Computed values

According to vdW-DF2, the (001) facet of LaIrGe in P2₁3 (9.7 Å film) has a workfunction of 3.30 eV.

According to HISS, a neutral missing Ga atom in Ca₅GaGe₂ in I4/mcm (32-atom cell) has a DOS near EF (about ±0.4 eV) of 0.405 states/eV per atom.